Formula & Case & Functional & Remark & Formation energy, charge state -1 [eV] \\
\hline
interstitial H in the Si$_2$N$_2$O/Si(001) interface region & d = 5.6 Å into Si, interface 1, q = +1: bonded to 2 Si, q = -1: bonded to 1 Si, E$_F$ at VBM of Si, referenced to H$_2$ molecules & r²SCAN & one site in one model; its depth differs with its charge; not checked against measurements & 2.15 \\